First-principles data

Compound; System; Theory; Remark; Result
free-standing (011) slab of polar orthorhombic (Pca21) Hf0.5Zr0.5O2 with 4 cation layers; polar axis c, Hf and Zr in alternate planes, with 3 H2O taken up on each face and 1 × (H⁺ taken off on the positive face and H⁺ added on the negative face) per 37 Å² cell; r2SCAN+rVV10; "not checked against measurements; some molecules are loosely bound and turn easily; sensitive to the arrangement of H; the k-mesh can miss a band edge"; electron affinity (EA) on the face with negative polarisation charge 2.00 eV
non-crystalline ZnSnO3; reaction Sn-O + NH3 → Sn-NH2 + H-O of one molecule with one Sn-O bond, at one 1.96 Å bond picked for a low transition state, with the attacked Sn bonded to 5 O, and the leaving O to 1 Sn and 2 Zn at angles of 110° and 112° to the bond; r2SCAN+rVV10; "a learned potential made the glass; other bonds change too; includes a lasting rearrangement of the glass"; zero-point energy correction to the pre-reaction complex energy (relative to the free gas and the empty glass) 0.17 eV
Ga-Zn-O in the amorphous phase (Ga:Zn at. ratio 1:2); "O atom (of a hydroxyl; neighbours Zn at 1.91 Å (which has 4 O), Zn at 1.96 Å (4 O); H at 0.984 Å; 0.98 Å from the defect) at interstitial H (charge +1; as a hydroxyl; nearest metals Zn at 2.3 Å, Zn at 2.4 Å, Ga at 2.5 Å, Zn at 2.8 Å and Zn at 3.0 Å)"; r2SCAN ΔSCF; "a learned potential made the glass; without the cell's charged background, about 0.2 eV higher per unit of positive charge"; oxygen 1s core-level binding energy minus its mean value in the film without defects 0.57 eV
clean m-HfO2(-111); "surface Hf atom (bonded to 6 O, and to O of the adsorbate; 1.3 Å below the adsorbate-free surface's top heavy atom) beside reacted SiMe3(OH) (split into C3H9OSi (on Hf) and H (on O)), coverage 0.76 per nm²"; r2SCAN on r2SCAN+rVV10 geometries; other products may be lower; "Bader atomic charge q(Hf) in the electronic ground state 2.65 e; q_Bader(Hf) with the core hole (hole charge included) 2.80 e"